{"formula": "gas-phase dissociative ionization e⁻ + Ga(vinyl) → Ga⁺ + C2H3 + 2 e⁻", "xc": "PBE0-D3(BJ)//ωB97X-D3(BJ)", "remark": "not checked against measurements", "0 K thermochemical threshold energy [eV]": 8.99}
{"formula": "dissociative electron capture by gaseous RhCl(NH2) to give Rh(NH2)⁻ and atomic chlorine", "xc": "B2GP-PLYP-D3(BJ)//ωB97X-D3(BJ)", "remark": "not checked against measurements; a ground state's spin is unsure", "0 K thermochemical threshold energy [eV]": 2.74}
{"formula": "gas-phase dissociative attachment (e + GeCl2(OH)2 → OH⁻ + GeCl2(OH))", "xc": "B2GP-PLYP-D3(BJ)//ωB97X-D3(BJ)", "remark": "not checked against measurements", "0 K thermochemical threshold energy [eV]": 2.51}
{"formula": "gas-phase dissociative electron attachment e⁻ + InMe2(NH3) → InMe(NH3) + CH3⁻", "xc": "r²SCAN-D4//ωB97X-D3(BJ)", "remark": "not checked against measurements", "0 K thermochemical threshold energy [eV]": 1.36}
{"formula": "gas-phase EI fragmentation CF3CF=CH2 + e⁻ → [F]⁺ + CF3CCH2 + 2e⁻", "case": "parent molecule: 2,3,3,3-tetrafluoropropene", "xc": "B2GP-PLYP-D3(BJ)//ωB97X-D3(BJ)", "remark": "this method's mean absolute error is over its lab check's limit", "0 K thermochemical threshold energy [eV]": 22.58}
{"formula": "gas-phase dissociative electron attachment e⁻ + FeCpCl(CO)2 → FeCl(CO)2 + Cp⁻", "xc": "r²SCAN-D4//ωB97X-D3(BJ)", "remark": "not checked against measurements; a ground state's spin is unsure", "0 K thermochemical threshold energy [eV]": 1.38}
{"formula": "gas-phase DEA reaction SnH(OH)3 + e⁻ → Sn(OH)3 + H⁻", "xc": "r²SCAN-D4//ωB97X-D3(BJ)", "remark": "not checked against measurements", "0 K thermochemical threshold energy [eV]": 2.18}
{"formula": "gas-phase dissociative ionization e⁻ + ZnEt(OiPr) → ZnEt + OiPr⁺ (rearranged) + 2 e⁻", "xc": "PBE0-D3(BJ)//ωB97X-D3(BJ)", "remark": "not checked against measurements", "0 K thermochemical threshold energy [eV]": 9.21}
{"formula": "dissociative ionization of gaseous Si(GeH3)Cl3 to SiCl3⁺ + GeH3 + 2e⁻ by electron impact", "xc": "r²SCAN-D4//ωB97X-D3(BJ)", "remark": "not checked against measurements", "0 K thermochemical threshold energy [eV]": 10.92}
{"formula": "gas-phase dissociative attachment (e + Hf(SH)3 → SH⁻ + Hf(SH)2)", "xc": "ωB97M-V//ωB97X-D3(BJ)", "remark": "not checked against measurements", "0 K thermochemical threshold energy [eV]": 1.53}
{"formula": "gas-phase dissociative electron attachment e⁻ + nPr → C2H4 + CH3⁻", "case": "parent molecule: propyl radical", "xc": "B2GP-PLYP-D3(BJ)//ωB97X-D3(BJ)", "remark": "not checked against measurements", "0 K thermochemical threshold energy [eV]": 1.02}
{"formula": "the gas-phase dissociative electron attachment e⁻ + VMe3 → VMe2⁻ + CH3", "xc": "r²SCAN-D4//ωB97X-D3(BJ)", "remark": "not checked against measurements", "0 K thermochemical threshold energy [eV]": 1.55}
{"formula": "the gas-phase dissociative ionization e⁻ + Co(SiCl3)(CO)2 → Co(CO)2 + SiCl3⁺ + 2 e⁻", "xc": "PBE0-D3(BJ)//ωB97X-D3(BJ)", "remark": "not checked against measurements; the double hybrid and the other functionals disagree; a ground state's spin is unsure", "0 K thermochemical threshold energy [eV]": 10.11}
{"formula": "gas-phase dissociative ionization e⁻ + Ni(CO)2(SMe2) → Ni(CO)(SMe2) + CO⁺ + 2 e⁻", "xc": "PBE0-D3(BJ)//ωB97X-D3(BJ)", "remark": "not checked against measurements", "0 K thermochemical threshold energy [eV]": 15.51}
{"formula": "the gas-phase dissociative electron attachment e⁻ + HfF3(NH2) → HfF2(NH2) + F⁻", "xc": "PBE0-D3(BJ)//ωB97X-D3(BJ)", "remark": "not checked against measurements", "0 K thermochemical threshold energy [eV]": 3.52}
{"formula": "gas-phase ion-pair formation e⁻ + TiCl3(OMe) → TiCl3⁻ + OCH3⁺ (rearranged) + e⁻", "xc": "r²SCAN-D4//ωB97X-D3(BJ)", "remark": "not checked against measurements", "0 K thermochemical threshold energy [eV]": 9.76}
{"formula": "the gas-phase ion-pair formation e⁻ + Y(OH) → Y⁺ + OH⁻ + e⁻", "xc": "r²SCAN-D4//ωB97X-D3(BJ)", "remark": "not checked against measurements; a ground state's spin is unsure", "0 K thermochemical threshold energy [eV]": 9.83}
{"formula": "dissociative electron capture by gaseous HfOBr2 to give HfOBr⁻ and atomic bromine", "xc": "ωB97M-V//ωB97X-D3(BJ)", "remark": "not checked against measurements", "0 K thermochemical threshold energy [eV]": 2.29}
{"formula": "gas-phase dissociative ionization e⁻ + PH2(NHtBu) → PH2 + NHtBu⁺ (rearranged) + 2 e⁻", "xc": "CCSD(T)//ωB97X-D3(BJ)", "remark": "not checked against measurements", "0 K thermochemical threshold energy [eV]": 8.08}
{"formula": "the gas-phase dissociative electron attachment e⁻ + SnH2(OMe)2 → SnH(OMe)2 + H⁻", "xc": "PBE0-D3(BJ)//ωB97X-D3(BJ)", "remark": "not checked against measurements", "0 K thermochemical threshold energy [eV]": 2.34}
{"formula": "polar dissociation of an isolated Al(NH2)2 molecule to Al(NH2)⁺ and NH2⁻ by electron impact", "xc": "r²SCAN-D4//ωB97X-D3(BJ)", "remark": "not checked against measurements", "0 K thermochemical threshold energy [eV]": 10.45}
{"formula": "gas-phase electron-impact dissociative ionization SiBrI2 + e⁻ → Br⁺ + SiI2 + 2e⁻", "xc": "r²SCAN-D4//ωB97X-D3(BJ)", "remark": "not checked against measurements", "0 K thermochemical threshold energy [eV]": 14.37}
{"formula": "gas-phase DEA reaction BF(NH3) + e⁻ → B(NH3) + F⁻", "xc": "CCSD(T)//ωB97X-D3(BJ)", "remark": "not checked against measurements", "0 K thermochemical threshold energy [eV]": 3.96}
{"formula": "gas-phase DEA reaction Ge(O)H2 + e⁻ → Ge(O)H + H⁻", "xc": "PBE0-D3(BJ)//ωB97X-D3(BJ)", "remark": "not checked against measurements", "0 K thermochemical threshold energy [eV]": 2.19}
{"formula": "the gas-phase dissociative ionization e⁻ + IrH2F2 → IrH2F + F⁺ + 2 e⁻", "xc": "r²SCAN-D4//ωB97X-D3(BJ)", "remark": "not checked against measurements", "0 K thermochemical threshold energy [eV]": 21.90}
{"formula": "dissociative electron capture by gaseous AsH(NH2) to give As(NH2)⁻ and atomic hydrogen", "xc": "ωB97M-V//ωB97X-D3(BJ)", "remark": "not checked against measurements", "0 K thermochemical threshold energy [eV]": 2.19}
{"formula": "gas-phase electron-impact dissociative ionization HCNH + e⁻ → H⁺ + HCN + 2e⁻", "case": "parent molecule: iminomethyl radical", "xc": "B2GP-PLYP-D3(BJ)//ωB97X-D3(BJ)", "remark": "not checked against measurements", "0 K thermochemical threshold energy [eV]": 14.28}
{"formula": "W⁺ + OH⁻ ion-pair channel in electron collisions with gas-phase W(OH)", "xc": "CCSD(T)//ωB97X-D3(BJ)", "remark": "not checked against measurements; a ground state's spin is unsure", "0 K thermochemical threshold energy [eV]": 10.34}
{"formula": "ion-pair production in the gas phase (e + As(SiH3)2 → SiH3⁺ + As(SiH3)⁻ + e)", "xc": "ωB97M-V//ωB97X-D3(BJ)", "remark": "not checked against measurements", "0 K thermochemical threshold energy [eV]": 9.10}
{"formula": "gas-phase dissociative ionization e⁻ + CoCp(C2H4)2 → CoCp(C2H4)⁺ + C2H4 + 2 e⁻", "xc": "ωB97M-V//ωB97X-D3(BJ)", "remark": "not checked against measurements; the double hybrid and the other functionals disagree", "0 K thermochemical threshold energy [eV]": 7.14}
{"formula": "the gas-phase dissociative electron attachment e⁻ + MoCpCl(CO)3 → MoCl(CO)3 + Cp⁻", "xc": "PBE0-D3(BJ)//ωB97X-D3(BJ)", "remark": "not checked against measurements", "0 K thermochemical threshold energy [eV]": 1.56}
{"formula": "dissociative electron capture by gaseous V(O)H3 to give VH3⁻ and atomic oxygen", "xc": "r²SCAN-D4//ωB97X-D3(BJ)", "remark": "not checked against measurements", "0 K thermochemical threshold energy [eV]": 5.18}